r2SCAN gives the (130) surface of Cs2CuAsSe4 (space group I-4) a surface energy of 0.24 J m-2. HSE06 predicts that a neutral O vacancy in thortveitite-type In2Si2O7 has a vacancy-induced Δμ_tot of 0.00 Bohr magnetons. r2SCAN+rVV10 gives cubic Sr2La2Bi3 (space group I2_13, no. 199) a shear modulus μ of 22 GPa and an elastic modulus (E) of 56 GPa. r2SCAN gives orthorhombic Zr4AlC2(0 2 3) (space group Cmcm, no. 63) a surface energy of 1.93 J m-2. r2SCAN gives hexagonal NaCu5S3 (space group P6_322, no. 182) a magnetic moment per atom of 0.00 μB/atom. r2SCAN+rVV10 predicts that monoclinic Ta21Se4S5 (space group C2/m, no. 12) has a formation energy per atom of -0.54 eV/atom. r2SCAN+rVV10 predicts that monoclinic Zr2N2Te (space group C2/c, no. 15) has a mean atomic volume of 18.8 A^3/atom. r2SCAN predicts that cubic CuPS (space group P2_13, no. 198) has a crystallographic density Dx of 4.43 g cm⁻³, an energy relative to competing phases of 211 meV atom⁻¹, an atomization energy per atom of 3.50 eV/atom and a density of states at the Fermi level of 0.51 per eV per atom. r2SCAN gives thoreaulite (SnTa2O6) an optical dielectric constant calculated with r2SCAN of 5.58. r2SCAN gives cubic Ca3CdS4(2 1 0) (space group Pm-3m, no. 221) a surface energy of 0.69 J m-2. r2SCAN gives the (001) surface of YbPtZnGa (space group Pnma) (remark: on (001), nearest to Ga and Yb) a r²SCAN barrier height Eb for dissociative chemisorption of gaseous H2 of 0.18 eV, an energy barrier for H2 dissociation from the molecularly adsorbed state (r²SCAN) of 0.29 eV and a H2 dissociation TS energy (r2SCAN) of 0.18 eV. r2SCAN predicts that orthorhombic DyCoSn (space group Pnma, no. 62) has a formation energy per atom of -0.51 eV/atom. HSE06 predicts that orthorhombic Cu2CdSnTe2S2 (space group Fmm2, no. 42) has a calculated smallest direct gap of 0.56 eV and a calculated Eg^SOC of 0.49 eV. r2SCAN gives trigonal V6Ag3C4 (space group P-31m, no. 162) a crystallographic density Dx of 7.29 g cm⁻³, an energy relative to competing phases of 70 meV atom⁻¹, an atomization energy per atom of 5.55 eV/atom and a density of states at the Fermi level of 0.49 per eV per atom. HSE06 predicts that Ag23Hg(AsO4)7(SO4) (space group P1) has a calculated energy gap of 1.64 eV. HSE06 predicts that monoclinic Al3H6B2C3P5O20 (space group P2_1, no. 4) has a mean atomic volume of 11.8 A^3/atom. r2SCAN predicts that rhombohedral Mn3Hf2N5 (space group R-3m, no. 166) (remark: the magnetic order is undecided) has a magnetic moment per atom of 0.00 μB/atom. r2SCAN gives monoclinic Pd2ZnSi(1 0 0) (space group P2_1, no. 4) a WF of 4.69 eV. the study of a defect in HSE06 (with r2SCAN+rVV10's lattice and size correction) gives I vacancy in CuTe2I (space group P21/c) an EA − E_VBM of the defect (HSE06) of 1.26 eV, a ΔE between deepest V_I level and nearest band edge (HSE06) of 0.44 eV and a HSE06 donor ionization energy of 0.44 eV. HSE06 gives tetragonal Cs3SbO (space group P-4m2, no. 115) a calculated smallest direct gap of 0.91 eV. r2SCAN gives hexagonal Li2Ga (space group P6/mmm, no. 191) a magnetic moment per atom of 0.00 μB/atom. r2SCAN gives the (211) surface of ScZrAgGa (space group F-43m) a surface energy of 1.53 J m-2. DD-r2SCANH with spin-orbit coupling predicts that tetragonal Rb2AgSbO4 (space group P4/mmm, no. 123) has a DD-r2SCANH minimum direct gap minus fundamental gap of 0.63 eV. HSE06 predicts that monoclinic Hf2TaO5N (space group P2_1/c, no. 14) has a calculated smallest direct gap of 3.67 eV, a crystallographic density Dx of 10.40 g cm⁻³ and an energy relative to competing phases of 4 meV atom⁻¹.